Simulation summary

Crystal	Space group	Case	Functional	Remark	Electron band mass [m0]
WFeO$_{4}$Cl	P4/nmm	two-dimensional (2D) nanosheet, 1-layer	vdW-DF-cx	not the ground state	1.33
ordered NbCoSi$_{0.5}$Ge$_{0.5}$	P-4m2	-	PBEsol	-	0.23
ZnAs2F12	P-1	sheet, 1 layer	LDA	-	0.80
CsTlTe	P3m1	-	PBEsol	-	0.89